We ran HSE06 hybrid DFT on Bi on Si's site next to C on Si's site in diamond cubic Si in Fd-3m (charge 0, spin 1/2, about C3v symmetry, nucleus: Si with 4 Si at 2.35 to 2.36 Å, 3.45 Å from the atom with the most spin, mean of 3 alike) (remark: the isotropic part lacks core polarization) and found that its ²⁹Si isotropic hyperfine coupling constant is -11.7 MHz and its silicon-29 dipolar hyperfine coupling constant (A∥ − A_iso)/2 is -0.84 MHz.
We ran DD-PBE0 on HSE06 geometries on Si on C's site next to Ti on Si's site in 4H-SiC in P63mc (4H polytype, charge +1, spin 1/2, on the quasi-cubic site of C and the quasi-cubic site of Si, about C3v symmetry, nucleus: Si with 3 Si at 2.19 to 2.20 Å and 1 Ti at 2.49 Å, part of the defect and with the most spin) (remark: the isotropic part lacks core polarization) and found that its ²⁹Si isotropic hyperfine coupling constant is -119 MHz and its silicon-29 dipolar hyperfine coupling constant (A∥ − A_iso)/2 is -49.8 MHz.
We ran r2SCAN on HSE06 geometries on a defect pair of a Ge-on-Si substitution and a S-on-O substitution in low quartz (SiO₂) (charge -1, spin 1/2, about C1 symmetry, nucleus: Si with 4 O at 1.58 to 1.63 Å, 3.22 Å from the atom with the most spin) (remark: a lower, rearranged state exists; the isotropic part lacks core polarization) and found that its ²⁹Si isotropic hyperfine coupling constant is -16.9 MHz and its silicon-29 dipolar hyperfine coupling constant (A∥ − A_iso)/2 is -0.84 MHz.